DFT results

1. Ba2Mg17 (R-3m), (10-11) facet, top layer Mg, then BaMg2 and, on the other side, top layer BaMg2, then 2 Mg: r2SCAN mean specific surface energy 0.66 J m⁻², mean direction-averaged surface stress (tensile positive) 0.1 N/m
2. ThCoGa (P-62m), (11-21) facet, top layer Ga, then Co and, on the other side, top layer 2 Co, then 2 Th: r2SCAN mean specific surface energy 1.37 J m⁻², mean direction-averaged surface stress (tensile positive) 1.7 N/m
3. cubic GaMo4Se8, (311) facet, top layer Mo (out of GaMo), then 2 Se and Mo and, on the other side, top layer Se, then Se, Ga (out of GaMo) and 2 Mo: r2SCAN mean specific surface energy 0.57 J m⁻², mean direction-averaged surface stress (tensile positive) 0.6 N/m
4. Y4Rh3Zn (Pmmm), (010) facet, top layer Y2Rh2, then Y2RhZn and, on the other side, top layer Y2RhZn, then Y2Rh2: r2SCAN mean specific surface energy 1.25 J m⁻², mean direction-averaged surface stress (tensile positive) 1.5 N/m
5. ScRhTe (F-43m), (111) surface, ending in half a plane of Te over Rh and, on the other side, ending in half a plane of Te over Sc: r2SCAN mean specific surface energy 1.39 J m⁻², mean direction-averaged surface stress (tensile positive) 1.2 N/m
6. Ca2PdPtZn (Imm2), (011) facet, top layer Ca, then Pd and, on the other side, top layer Ca, then Pt: r2SCAN mean specific surface energy 1.02 J m⁻², mean direction-averaged surface stress (tensile positive) 1.1 N/m
7. YNiGa (Pnma), (100) surface, ending in half a plane of Y over Y and, on the other side, ending in half a plane of Y over Ga: r2SCAN mean specific surface energy 1.52 J m⁻², mean direction-averaged surface stress (tensile positive) 1.2 N/m
8. Sc6Ni5 (Immm), (001) surface, ending in Sc2Ni over Sc2Ni and Ni and, on the other side, ending in Sc2Ni over Ni: r2SCAN mean specific surface energy 1.36 J m⁻², mean direction-averaged surface stress (tensile positive) 1.2 N/m
9. ordered Mg0.25Hg0.5Cd0.25Te (I-42m), (110) facet, top layer Hg2Te2, then MgCdTe2 and, on the other side, top layer MgCdTe2, then Hg2Te2: r2SCAN+rVV10 mean specific surface energy 0.33 J m⁻², mean direction-averaged surface stress (tensile positive) 0.3 N/m
10. Tb16B4Br23 (C2/m), (11-1) facet, top layer Br (out of 3 Br), then Br, Tb, 2 Br (out of 3 Br) and Tb and, on the other side, top layer Br (out of 3 Br), then Br, Br, Tb, 2 Br (out of 3 Br) and Tb: r2SCAN+rVV10 mean specific surface energy 0.37 J m⁻², mean direction-averaged surface stress (tensile positive) 0.1 N/m
11. Mn4As3 (C2/m), (100) facet, top layer half a plane of Mn, then As and, on the other side, top layer half a plane of Mn, then Mn and As: r2SCAN mean specific surface energy 1.19 J m⁻², mean direction-averaged surface stress (tensile positive) -0.2 N/m
12. TiIrPtAl (I-4m2), (101) facet, top layer half a plane of Pt, then Ti and, on the other side, top layer half a plane of Pt, then Al: r2SCAN mean specific surface energy 2.32 J m⁻², mean direction-averaged surface stress (tensile positive) 2.8 N/m
13. Bi8Se3 (R-3m), (0001) surface, ending in Se over Bi and, on the other side, ending in Bi over Bi, Bi, Bi and Bi: r2SCAN+rVV10 mean specific surface energy 0.25 J m⁻², mean direction-averaged surface stress (tensile positive) 0.7 N/m
14. Fe3PdN (Pm-3m), (111) surface, ending in N over Fe3Pd and, on the other side, ending in Fe3Pd over N: r2SCAN mean specific surface energy 1.98 J m⁻², mean direction-averaged surface stress (tensile positive) 1.9 N/m
15. YAlSe3 (Pm), (10-2) facet, top layer half a plane of Se, then Al and, on the other side, top layer half a plane of Se, then Se and Al: r2SCAN+rVV10 mean specific surface energy 0.54 J m⁻², mean direction-averaged surface stress (tensile positive) 0.0 N/m
16. YCuSi (P63/mmc), (10-10) surface, ending in 2 Y over CuSi and, on the other side, ending in CuSi over CuSi: r2SCAN mean specific surface energy 1.96 J m⁻², mean direction-averaged surface stress (tensile positive) 1.1 N/m
17. Mg7NiO8 (P4/mmm), (001) facet, top layer Mg2O2, then MgNiO2 and, on the other side, top layer Mg2O2, then Mg2O2 and MgNiO2: r2SCAN+U mean specific surface energy 1.07 J m⁻², unoccupied surface-state depth (Ec − Ess) 0.17 eV, mean direction-averaged surface stress (tensile positive) 3.4 N/m
18. Y10RhAl3 (P63/mmc), (10-10) surface, ending in 2 Y over Y and, on the other side, ending in Y over 2 Al: r2SCAN mean specific surface energy 1.14 J m⁻², mean direction-averaged surface stress (tensile positive) 1.3 N/m
19. 57R-SiC (R3m), (10-11) surface, ending in SiC over SiC, SiC and Si2C2: r2SCAN mean specific surface energy 3.69 J m⁻², mean direction-averaged surface stress (tensile positive) -0.7 N/m [measured: SiC (hexagonal, P63mc): mean surface energy 3 J/m²]
20. DyOs2Si2 (I4/mmm), (001) surface, ending in Si over 2 Os and, on the other side, ending in Dy over Si: r2SCAN mean specific surface energy 1.77 J m⁻², mean direction-averaged surface stress (tensile positive) 0.2 N/m
21. stannite copper manganese tin selenide (I-42m), (103) facet, top layer half a plane of Cu, then Se and Sn and, on the other side, top layer half a plane of Cu, then Se and Mn: r2SCAN mean specific surface energy 0.48 J m⁻², mean direction-averaged surface stress (tensile positive) 0.3 N/m
22. MgVRhIr (P4mm), (001) facet, top layer Mg, then Rh and, on the other side, top layer Ir, then V: r2SCAN mean specific surface energy 1.92 J m⁻², mean direction-averaged surface stress (tensile positive) 1.3 N/m
23. TeO3 (R-3c), (0001) surface, ending in half a plane of O over Te: r2SCAN mean specific surface energy 1.75 J m⁻², occupied surface-state energy relative to the VBM 1.70 eV, mean direction-averaged surface stress (tensile positive) 0.2 N/m
24. Ti2VPd (P4/mmm), (100) facet, top layer VPd, then 2 Ti and, on the other side, top layer 2 Ti, then VPd: r2SCAN mean specific surface energy 2.19 J m⁻², mean direction-averaged surface stress (tensile positive) 1.9 N/m
25. thulium nickel borocarbide (TmNi2B2C) (I4/mmm), (101) facet, top layer Tm, then Ni and, on the other side, top layer Ni, then B: r2SCAN mean specific surface energy 2.52 J m⁻², mean direction-averaged surface stress (tensile positive) 1.0 N/m
26. Ti3VN4 (Pm-3m), (110) facet, top layer Ti2N2, then TiVN2 and, on the other side, top layer TiVN2, then Ti2N2: r2SCAN mean specific surface energy 2.96 J m⁻², mean direction-averaged surface stress (tensile positive) 1.8 N/m
27. NdCoSi3 (I4mm), (101) surface, ending in Nd over Si and, on the other side, ending in Si over Si and Co: r2SCAN mean specific surface energy 1.49 J m⁻², mean direction-averaged surface stress (tensile positive) 1.8 N/m
28. ordered Hg0.5Zn0.5S (P-4m2), (100) facet, top layer ZnS, then HgS and, on the other side, top layer HgS, then ZnS: r2SCAN mean specific surface energy 0.37 J m⁻², occupied surface-state energy relative to the VBM 0.23 eV, mean direction-averaged surface stress (tensile positive) 0.3 N/m
29. Pt3Ge (I4/mcm), (001) surface, ending in 2 Pt over PtGe and, on the other side, ending in PtGe over 2 Pt: r2SCAN mean specific surface energy 1.85 J m⁻², mean direction-averaged surface stress (tensile positive) 4.1 N/m
30. HfFeRhGa (F-43m), (111) facet, top layer Hf, then Rh and, on the other side, top layer Fe, then Ga: r2SCAN mean specific surface energy 2.04 J m⁻², mean direction-averaged surface stress (tensile positive) 2.0 N/m
31. Sc7Ga3N2 (Cmmm), (110) surface, ending in half a plane of Ga over Sc and, on the other side, ending in half a plane of Ga over Sc and ScN: r2SCAN mean specific surface energy 1.50 J m⁻², mean direction-averaged surface stress (tensile positive) 1.7 N/m
32. Rh2MnGa (Fm-3m), (111) facet, top layer half a plane of Rh, then Ga and, on the other side, top layer half a plane of Rh, then Mn: r2SCAN mean specific surface energy 2.32 J m⁻², mean direction-averaged surface stress (tensile positive) 2.1 N/m